sixfold-coordinated site on GaF₃(011̄2), reaction Ga(C2H5)* + F* + C2H6(g) → Ga(C2H5)2* + HF(g) at a top Ga atom (originally bonded to 6 F), 2.01 nm² cell by r²SCAN+rVV10 (remark: not checked against measurements; a state may be metastable) → reaction energy of the ligand's uptake 2.81 eV